[revPBE] Fe5Mn2Pt (space group Amm2): density of states N(E) averaged over approximately E_F ± 0.2 eV = 1.058 states/eV per atom, degree of spin polarisation around E_F = 29.94 %, max. atomic spin moment m_s = 2.494 Bohr magnetons
[DFT-PBEsol] Al5NbTi2 (space group Pmm2), (100) plane strained biaxially by -2%: density of states N(E) averaged over approximately E_F ± 0.2 eV = 0.482 states/eV per atom
[DFT (LDA)] GaAs (gallium arsenide) (space group P6_3/mmc): density of states N(E) averaged over approximately E_F ± 0.2 eV = 0.431 states/eV per atom, ⟨v_F⟩ = 8.620 10⁵ m/s
[DFT-PBE] CdHg2 (space group P6/mmm) (remark: doubtful): density of states N(E) averaged over approximately E_F ± 0.2 eV = 0.284 states/eV per atom, ⟨v_F⟩ = 9.644 10⁵ m/s
[AM05] BiCa6N2Sn (space group Fm-3m): density of states N(E) averaged over approximately E_F ± 0.2 eV = 0.462 states/eV per atom
[RPBE] NiGe (nickel germanide) (space group P2_13): density of states N(E) averaged over approximately E_F ± 0.2 eV = 0.384 states/eV per atom
[GFN1-xTB (tight binding)] CSi5 (space group I-4m2), +0.75% shear, axes [100] and [001]: density of states N(E) averaged over approximately E_F ± 0.2 eV = 0.048 states/eV per atom, energy relative to the unstrained structure = 0.228 meV per atom, shearing stress (τ) = 0.545 GPa
[DFT-PBEsol] Fe3NiPdPt (space group Pmm2): density of states N(E) averaged over approximately E_F ± 0.2 eV = 0.610 states/eV per atom, degree of spin polarisation around E_F = -47.23 %, max. atomic spin moment m_s = 2.897 Bohr magnetons
[DFT-r2SCAN] cubic SRO: density of states N(E) averaged over approximately E_F ± 0.2 eV = 0.227 states/eV per atom, degree of spin polarisation around E_F = -64.45 %, max. atomic spin moment m_s = 1.459 Bohr magnetons [observed: SrRuO3 (perovskite, Pnma): ordered moment = 1.4 μB (for Ru, neutron diffraction)]
[PW91] C4MoTa2V (space group C2/m): density of states N(E) averaged over approximately E_F ± 0.2 eV = 0.386 states/eV per atom
[rSCAN] ordered In0.4Al0.6P0.2Sb0.8 (space group R3m) (remark: doubtful): density of states N(E) averaged over approximately E_F ± 0.2 eV = 0.019 states/eV per atom
[optB88-vdW] Mo (molybdenum) (space group Fm-3m): density of states N(E) averaged over approximately E_F ± 0.2 eV = 1.195 states/eV per atom, ⟨v_F⟩ = 5.779 10⁵ m/s
[PBE+D3(BJ)] TiSnS3Te (space group P3m1), +1% biaxial strain in the (0001) plane (remark: doubtful): density of states N(E) averaged over approximately E_F ± 0.2 eV = 0.177 states/eV per atom
[DFT-PBE] CGd3In (space group Pm-3m) (remark: doubtful): density of states N(E) averaged over approximately E_F ± 0.2 eV = 0.413 states/eV per atom, degree of spin polarisation around E_F = -15.07 %
[DFT-PBEsol] C2Ge2PbSi3 (space group P3m1), at 15 GPa: density of states N(E) averaged over approximately E_F ± 0.2 eV = 0.201 states/eV per atom
[TPSS] HfN3Ru2 (space group P-3m1): density of states N(E) averaged over approximately E_F ± 0.2 eV = 0.631 states/eV per atom
[DFT-PBE] N2NbZr (space group P4/mmm): density of states N(E) averaged over approximately E_F ± 0.2 eV = 0.464 states/eV per atom
[DFT-PBEsol] AgCoCu (space group P3m1) (remark: not the ground state): density of states N(E) averaged over approximately E_F ± 0.2 eV = 0.864 states/eV per atom, degree of spin polarisation around E_F = -63.63 %, max. atomic spin moment m_s = 1.611 Bohr magnetons
[AM05+U] BiDyPt (space group F-43m): density of states N(E) averaged over approximately E_F ± 0.2 eV = 2.551 states/eV per atom, ⟨v_F⟩ = 0.441 10⁵ m/s, degree of spin polarisation around E_F = -94.76 %, max. atomic spin moment m_s = 4.832 Bohr magnetons
[DFT-r2SCAN] Al4Ni3 (space group C2/m): density of states N(E) averaged over approximately E_F ± 0.2 eV = 0.474 states/eV per atom
[PW91] YTaS2 (space group R-3m): density of states N(E) averaged over approximately E_F ± 0.2 eV = 0.854 states/eV per atom, ⟨v_F⟩ = 3.889 10⁵ m/s
[DFT (LDA)] FePd6Au (space group P4/mmm): density of states N(E) averaged over approximately E_F ± 0.2 eV = 1.062 states/eV per atom, degree of spin polarisation around E_F = -28.19 %, max. atomic spin moment m_s = 3.204 Bohr magnetons
[PBE+D3(BJ)] AlB3N2P2 (space group P3m1), (0001) plane strained biaxially by -2.4%: density of states N(E) averaged over approximately E_F ± 0.2 eV = 0.168 states/eV per atom, ⟨σ_∥⟩ (tension positive) = -16.09 GPa
[RPBE] Ge4NiPt2Ru (space group Pm), at 1.5 GPa: density of states N(E) averaged over approximately E_F ± 0.2 eV = 0.311 states/eV per atom
[DFT-PBEsol] GeNi3PdSi3 (space group Pm), ε_biax = -2.25% in the (100) plane, all other strains zero: density of states N(E) averaged over approximately E_F ± 0.2 eV = 0.257 states/eV per atom, energy relative to the unstrained structure = 16.78 meV per atom, ⟨σ_∥⟩ (tension positive) = -9.697 GPa
[revPBE+D3(BJ)] CGeSn2 (space group Cm): density of states N(E) averaged over approximately E_F ± 0.2 eV = 0.076 states/eV per atom
[DFT-PBE] NaS2Sm (space group P4/mmm), (001) plane strained biaxially by -1.6%: density of states N(E) averaged over approximately E_F ± 0.2 eV = 1.631 states/eV per atom, ⟨v_F⟩ = 0.805 10⁵ m/s, degree of spin polarisation around E_F = 99.38 %, max. atomic spin moment m_s = 5.160 Bohr magnetons, energy relative to the unstrained structure = 5.440 meV per atom, ⟨σ_∥⟩ (tension positive) = -2.243 GPa
[DFT-PBE] TaZr2C2N (space group P3m1): density of states N(E) averaged over approximately E_F ± 0.2 eV = 0.299 states/eV per atom
[DFT-PBE] InSn (space group Pm-3m): density of states N(E) averaged over approximately E_F ± 0.2 eV = 0.526 states/eV per atom, ⟨v_F⟩ = 12.93 10⁵ m/s, elastic tensor component C11 = 34.29 GPa, elastic tensor component C12 = 43.57 GPa, elastic tensor component C44 = 11.21 GPa
[DFT (LDA)] CrN3Ti2 (space group P-3m1), +6.75% shear, axes [1-100] and [0001]: density of states N(E) averaged over approximately E_F ± 0.2 eV = 0.576 states/eV per atom, degree of spin polarisation around E_F = 25.54 %, max. atomic spin moment m_s = 1.987 Bohr magnetons
[DFT-PBE] CHfN2Zr2 (space group I4/mmm): density of states N(E) averaged over approximately E_F ± 0.2 eV = 0.263 states/eV per atom
[DFT-r2SCAN] rock salt germanium carbide, (001) plane strained biaxially by +1.5%: density of states N(E) averaged over approximately E_F ± 0.2 eV = 0.409 states/eV per atom, ⟨v_F⟩ = 7.018 10⁵ m/s, energy relative to the unstrained structure = 4.278 meV per atom, ⟨σ_∥⟩ (tension positive) = 4.303 GPa